DFT results

| compound | space group | system | theory | remark | result |
|---|---|---|---|---|---|
| Ti2Mn2Ni2GaAl | P-4m2 | - | DFT (PBEsol) | - | arithmetic mean of the Voigt and Reuss shear moduli 96.15 GPa; modulus of elasticity (Hill average) 247.0 GPa; elastic stiffness coefficient c11 325.2 GPa; elastic stiffness coefficient c12 111.4 GPa; elastic stiffness coefficient c13 136.5 GPa; elastic stiffness coefficient c33 300.7 GPa |
| YFeB | P4/nmm | - | PET-OMat-S (machine-learned potential) | - | arithmetic mean of the Voigt and Reuss shear moduli 47.43 GPa; modulus of elasticity (Hill average) 115.6 GPa; elastic stiffness coefficient c11 124.6 GPa; elastic stiffness coefficient c12 25.11 GPa; elastic stiffness coefficient c13 57.06 GPa; elastic stiffness coefficient c33 89.97 GPa |
| Al5As2Sb3 | R3m | - | PET-MAD-S 1.6 (machine-learned potential) | - | arithmetic mean of the Voigt and Reuss shear moduli 31.18 GPa; modulus of elasticity (Hill average) 78.94 GPa; elastic stiffness coefficient c11 100.5 GPa; elastic stiffness coefficient c12 35.39 GPa; elastic stiffness coefficient c13 29.82 GPa; elastic stiffness coefficient c33 115.0 GPa |
| PtPd2Tl | P4/mmm | - | PET-OMat-S (machine-learned potential) | - | arithmetic mean of the Voigt and Reuss shear moduli 36.49 GPa; modulus of elasticity (Hill average) 101.0 GPa; elastic stiffness coefficient c11 173.6 GPa; elastic stiffness coefficient c12 128.9 GPa; elastic stiffness coefficient c13 132.1 GPa; elastic stiffness coefficient c33 171.1 GPa |
| LaIrGe2 | Cmcm | - | PET-OMat-S (machine-learned potential) | - | arithmetic mean of the Voigt and Reuss shear moduli 33.62 GPa; modulus of elasticity (Hill average) 90.51 GPa; ν_VRH 0.346; polycrystalline longitudinal elastic wave velocity v_l 3.918 km/s; transverse wave speed c_T in a polycrystalline solid 1.901 km/s; Debye characteristic temperature from elastic data 229.6 K |
| TiNb5Si3 | R3 | - | PET-OMat-S (machine-learned potential) | - | arithmetic mean of the Voigt and Reuss shear moduli 26.01 GPa; modulus of elasticity (Hill average) 73.55 GPa; elastic stiffness coefficient c11 183.8 GPa; elastic stiffness coefficient c12 99.92 GPa; elastic stiffness coefficient c13 124.3 GPa; elastic stiffness coefficient c33 245.0 GPa |
| AgCu4CoSn2 | Pmm2 | - | PET-OMat-S (machine-learned potential) | - | arithmetic mean of the Voigt and Reuss shear moduli 29.34 GPa; modulus of elasticity (Hill average) 80.53 GPa; ν_VRH 0.372; polycrystalline longitudinal elastic wave velocity v_l 3.974 km/s; transverse wave speed c_T in a polycrystalline solid 1.793 km/s; Debye characteristic temperature from elastic data 244.2 K |
| Ga4Al2N5Sb | Cm | - | PET-OMAD-S (machine-learned potential) | doubtful: it relaxed to a cell whose proportions differ from the given one's by over 8% | arithmetic mean of the Voigt and Reuss shear moduli 69.01 GPa; modulus of elasticity (Hill average) 176.9 GPa; ν_VRH 0.282; polycrystalline longitudinal elastic wave velocity v_l 6.447 km/s; transverse wave speed c_T in a polycrystalline solid 3.554 km/s; Debye characteristic temperature from elastic data 497.9 K |
| Sc3PtAu2 | P4/mmm | - | HSE06 hybrid DFT | - | arithmetic mean of the Voigt and Reuss shear moduli 55.28 GPa; modulus of elasticity (Hill average) 144.2 GPa; elastic stiffness coefficient c11 199.2 GPa; elastic stiffness coefficient c12 85.88 GPa; elastic stiffness coefficient c13 87.27 GPa; elastic stiffness coefficient c33 187.1 GPa |
| Ca2CdO3 | Immm | constrained to the Ca2MgO3 lattice | DFT (PBEsol) | - | arithmetic mean of the Voigt and Reuss shear moduli 80.32 GPa; modulus of elasticity (Hill average) 209.1 GPa; ν_VRH 0.302; polycrystalline longitudinal elastic wave velocity v_l 7.207 km/s; transverse wave speed c_T in a polycrystalline solid 3.840 km/s |
| Ba4Au2O | P21/m | - | MACE-MPA-0 (machine-learned potential) | - | arithmetic mean of the Voigt and Reuss shear moduli 7.80 GPa; modulus of elasticity (Hill average) 20.44 GPa; ν_VRH 0.311; polycrystalline longitudinal elastic wave velocity v_l 2.214 km/s; transverse wave speed c_T in a polycrystalline solid 1.159 km/s; Debye characteristic temperature from elastic data 113.6 K |
| IrRhGe4 | P4/mmm | - | PET-OMat-S (machine-learned potential) | - | arithmetic mean of the Voigt and Reuss shear moduli 12.27 GPa; modulus of elasticity (Hill average) 35.65 GPa; elastic stiffness coefficient c11 143.1 GPa; elastic stiffness coefficient c12 119.0 GPa; elastic stiffness coefficient c13 114.4 GPa; elastic stiffness coefficient c33 144.3 GPa |